DFT results

Compound & Space group & Theory & Result \\
\hline
Ga₃Au₄ScSr₂ & P-4m2, no. 115 & r2SCAN & nearest neighbours (Au–Ga) 2.55 Å; nearest neighbours (Sc–Au) 2.75 Å; nearest neighbours (Sr–Ga) 3.40 Å \\
Ca₂B₈O₁₅ & P-1, no. 2 & r2SCAN & nearest neighbours (B–O) 1.34 Å; nearest neighbours (O–O) 1.50 Å; nearest neighbours (Ca–O) 2.31 Å \\
Pd12Au3Ge & P4/mmm & r2SCAN & nearest neighbours (Pd–Ge) 2.69 Å; nearest neighbours (Pd–Pd) 2.69 Å; nearest neighbours (Pd–Au) 2.80 Å \\
Sn₃Y₂ & P-1, no. 2 & r2SCAN & nearest neighbours (Sn–Sn) 2.90 Å; nearest neighbours (Y–Sn) 3.03 Å \\
PbKCsO₃ & C2/c, no. 15 & r2SCAN & nearest neighbours (Pb–O) 2.04 Å; nearest neighbours (K–O) 2.57 Å; nearest neighbours (Cs–O) 3.10 Å \\
Pt3CuAs8 & R-3 & r2SCAN & nearest neighbours (As–As) 2.41 Å; nearest neighbours (Cu–As) 2.49 Å; nearest neighbours (Pt–As) 2.50 Å \\
Pd2Pt3Sn2 & C2/m & r2SCAN & nearest neighbours (Pt–Sn) 2.68 Å; nearest neighbours (Pd–Sn) 2.75 Å; nearest neighbours (Pd–Pt) 2.78 Å \\
Mn₆O₇F₅ & C2, no. 5 & r²SCAN+U & nearest neighbours (Mn–O) 1.83 Å; nearest neighbours (Mn–F) 1.88 Å \\
FeRuRh2Ir4 & P4/mmm & r2SCAN & nearest neighbours (Fe–Ir) 2.68 Å; nearest neighbours (Ru–Ir) 2.68 Å; nearest neighbours (Rh–Rh) 2.69 Å \\
SnZrSc₂N & P4/mmm, no. 123 & r2SCAN & nearest neighbours (Sc–N) 2.21 Å; nearest neighbours (Zr–N) 2.28 Å; nearest neighbours (Zr–Sn) 3.12 Å \\
GaPt₁₂Pd₃ & P4/mmm, no. 123 & r2SCAN & nearest neighbours (Pt–Ga) 2.74 Å; nearest neighbours (Pt–Pt) 2.74 Å; nearest neighbours (Pd–Pt) 2.78 Å \\
FrNaHgSe2 & Cmme & r²SCAN+rVV10 & nearest neighbours (Hg–Se) 2.45 Å; nearest neighbours (Na–Se) 2.89 Å; nearest neighbours (Fr–Se) 3.83 Å \\
YLa₅ & P4/mmm, no. 123 & r2SCAN & nearest neighbours (La–La) 3.75 Å; nearest neighbours (La–Y) 3.75 Å \\
Mg(HSeO3)2 & P21/c & r2SCAN & nearest neighbours (H–O) 1.01 Å; nearest neighbours (Se–O) 1.66 Å; nearest neighbours (Mg–O) 2.05 Å \\
MgY₂S₃ & I4/mmm, no. 139 & r2SCAN & nearest neighbours (Mg–S) 2.58 Å; nearest neighbours (Y–S) 2.73 Å \\
CaLaAgZn & F-43m & r2SCAN & nearest neighbours (Ca–Ag) 3.23 Å; nearest neighbours (Ca–Zn) 3.23 Å; nearest neighbours (La–Ag) 3.23 Å \\